First-principles data

formula & space group & system & functional & remark & WF [eV] \\
\hline
orthorhombic yttrium vanadium silicide (YVSi₂) & #26 & (010) surface plane, 16.1 Å slab & DFT-PBE & - & 3.18 \\
L1₁-ordered PtCu(101̄0) & - & 6.2 Å slab & DFT-PBEsol & - & 5.26 \\
trigonal GeSe₂ & #164 & atomically thin sheet, 3-layer & PBE+D3(BJ) & - & 5.54 \\
orthorhombic lanthanum antimonide (LaSb₂) & #64 & (110) surface plane, 9.0 Å slab & PBE+D3(BJ) & doubtful & 3.24 \\
hexagonal Au-Ag-Sn compound Au₂AgSn(112̄0) & #187 & 8.3 Å slab & DFT-PBE & - & 4.31 \\
monoclinic TaGeSi(001) & #5 & 6.7 Å slab & DFT-PBEsol & - & 4.31 \\
hafnium zirconium sulfide (Hf₂ZrS₆) & - & neutral S vacancy defect (next to 2 Hf and 1 Zr) in a sheet, supercell of 27 atoms & DFT-PBE & - & 4.97 \\
orthorhombic zirconium titanium silicide (ZrTiSi₂) & #31 & (010) surface plane, 6.7 Å slab & PBE+rVV10L & - & 2.79 \\
rock-salt InN & Fm-3m & (001) surface, 7.0 Å film & DFT-PBEsol & doubtful & 4.33 \\
B2 AuMg(110) & - & 13.8 Å slab & optB86b-vdW & - & 4.26 \\
rhombohedral Ba₃Al₃SiGe₂(101̄0) & #155 & 6.6 Å slab & DFT-PBE & - & 3.18 \\
orthorhombic beryllium zinc oxide (Be₃ZnO₄) & #38 & (010) surface plane, 10.2 Å slab & DFT-PBE & - & 4.60 \\
trigonal Mn-Fe-Ni compound MnFeNi(112̄0) & #156 & 6.1 Å slab & DFT-PBEsol & doubtful & 4.54 \\
tetragonal copper tin oxide (CuSnO₂) & #99 & atomically thin sheet, thickness 1 layer & PBE+D3(BJ) & - & 5.08 \\
Fe2P-type Pt₂Ge(101̄0) & - & 11.7 Å slab & DFT-PBE & - & 5.06 \\
monoclinic nickel tin antimonide (Ni₃Sn₂Sb₂) & #12 & (110) surface plane, 11.3 Å slab & DFT-r2SCAN & - & 4.47 \\